r2SCAN predicts that Cs2NaCrI6 (space group P-3m1) has a calculated density of 4.20 g/cm3, an energy above the lowest-energy combination of other phases of 10 meV/atom and an atomisation energy per atom of 2.63 eV per atom. r2SCAN gives Li2MgZrO4 (space group P2/c) a V/N of 10 A^3/atom. HSE06 gives platinum(II) iodide (space group R-3) a calculated VBM–CBM gap of 2.0 eV. r2SCAN+U+rVV10 predicts that manganese(II) iodide (space group Ibam) has a V/N of 40 A^3/atom. r2SCAN predicts that ordered FeGa0.5Al0.5 (space group I4/mmm) has a calculated density of 6.73 g/cm3, an energy above the lowest-energy combination of other phases of 78 meV/atom, an atomisation energy per atom of 4.05 eV per atom and a D(E_F) of 0.38 per eV per atom. r2SCAN predicts that NaTl2Sb (space group P4/mmm) has a net spin moment of 0.0 Bohr magnetons per atom. PBE predicts that SmFe2SiC (space group Cmcm) (no spin) has a formation energy per atom of -0.5 eV per atom. DD-r2SCANH with spin-orbit coupling gives Li5AgS3 (space group Imm2) a DD-r²SCANH direct–fundamental gap difference E_g,dir − E_g of 0.00 eV. r2SCAN predicts that Na8Sr3MgNi4F24 (space group P1) has a calculated density of 3.85 g/cm3, an energy above the lowest-energy combination of other phases of 29 meV/atom and an atomisation energy per atom of 4.48 eV per atom. r2SCAN+rVV10 predicts that Hg2TeAt2 (space group P3) has a net spin moment of 0.0 Bohr magnetons per atom. r2SCAN+U predicts that CaCrRhO4 (space group P21/m) has an E_AFM − E_FM at the same geometry of -27.7 meV per magnetic atom, a Δ(E_AFM − E_FM) per +1% volumetric strain of 2.11 meV per magnetic atom, a volume change on going from antiparallel to parallel spin order of 0.28 %, a local moment size ratio m_FM/m_AFM of 1.01, a relative reduction in E_FM − E_AFM at ΔV/V = +1% of 7.6 % and an energy of the ferromagnetic state relative to the antiferromagnetic state at the same geometry of 28 meV per magnetic atom. HSEsol gives Cs2MgBr4 (space group P21/c) a calculated smallest direct gap of 5.41 eV and a calculated density of 3.71 g/cm3.